Computed values

| crystal | symmetry | case | functional | remark | work function [eV] |
|---|---|---|---|---|---|
| orthorhombic ZrGe3 | No. 63 | (001)-oriented surface, 9.6 Å film | r²SCAN+SOC | - | 4.32 |
| Pd6La2P | - | thin (0001)-oriented layer, about 11 Å thick (on the ordered crystal's own axes), with Pt for the outermost Pd | r2SCAN | - | 4.44 |
| tetragonal AlGa2Zr | No. 119 | (100)-oriented surface, 5.8 Å film | PBEsol | - | 4.14 |
| tetragonal ZnFe8 | No. 139 | (100)-oriented surface, 8.4 Å film | optPBE-vdW | - | 4.24 |
| hexagonal Cu2Ti | No. 191 | (10-10)-oriented surface, 10.9 Å film | r2SCAN | - | 4.80 |
| hexagonal OsScGe | No. 189 | (10-10)-oriented surface, 18.0 Å film | HSEsol | doubtful | 4.23 |
| MgRuIn2 | Cmcm | (010) surface, 10.5 Å film | HSE12s | - | 3.11 |
| Si2Te | - | two-dimensional structure | PBEsol | - | 4.04 |